First-principles data

formula  case  method  remark  thermochemical reaction threshold ΔE(0 K) [eV]
gas-phase dissociative ionization e⁻ + GaMe3(AsH3) → GaMe2(AsH3) + CH3⁺ + 2 e⁻  -  ωB97M-V//ωB97X-D3(BJ)  not checked against measurements  13.02
electron-attachment-induced fragmentation of vapor-phase RhCl(CO) into Rh(CO)⁻ and neutral Cl  -  PBE0-D3(BJ)//ωB97X-D3(BJ)  not checked against measurements; a ground state's spin is unsure  2.23
the gas-phase dissociative electron attachment e⁻ + ZnEt(NMe2) → ZnEt + NMe2⁻  -  ωB97M-V//ωB97X-D3(BJ)  not checked against measurements  2.43
gas-phase dissociative ionization e⁻ + InMeBr2 → InBr2⁺ + CH3 + 2 e⁻  -  r2SCAN-D4//ωB97X-D3(BJ)  not checked against measurements  10.25
gas-phase negative ion production via e⁻ + CH2=CHCN → CH2CCN + H⁻  parent molecule: acrylonitrile  CCSD(T)//ωB97X-D3(BJ)  not checked against measurements  3.81
the gas-phase dissociative electron attachment e⁻ + Sn(vinyl)2 → Sn(vinyl)⁻ + C2H3  -  CCSD(T)//ωB97X-D3(BJ)  not checked against measurements  1.73
gas-phase dissociative ionization e⁻ + SnCl(OEt) → Sn(OEt)⁺ + Cl + 2 e⁻  -  CCSD(T)//ωB97X-D3(BJ)  not checked against measurements  10.52
gas-phase fragmentation of SiCl<sub>3</sub>(OCH<sub>2</sub>CF<sub>3</sub>) into separated OCH<sub>2</sub>CF<sub>3</sub>⁺ (isomerized) and SiCl<sub>3</sub>⁻ ions by inelastic electron scattering  -  PBE0-D3(BJ)//ωB97X-D3(BJ)  not checked against measurements  9.87
OH⁻ formation from gaseous GeH(OH)<sub>3</sub> by electron-induced ion-pair dissociation, leaving GeH(OH)<sub>2</sub>⁺  -  PBE0-D3(BJ)//ωB97X-D3(BJ)  not checked against measurements  10.25
EI fragmentation TaF(OH) + e⁻ → [OH]⁺ + TaF + 2e⁻ (gas phase)  -  PBE0-D3(BJ)//ωB97X-D3(BJ)  not checked against measurements; a ground state's spin is unsure  18.55
gas-phase electron-impact dissociative ionization HfF<sub>3</sub>Cl + e⁻ → Cl⁺ + HfF<sub>3</sub> + 2e⁻  -  r2SCAN-D4//ωB97X-D3(BJ)  not checked against measurements  18.34
gas-phase dissociative electron attachment e⁻ + C5Me5H → C9H13 (SMILES CC1=C(C)C(C)=C(C)[CH]1) + CH3⁻  parent molecule: pentamethylcyclopentadiene  r2SCAN-D4//ωB97X-D3(BJ)  not checked against measurements  2.61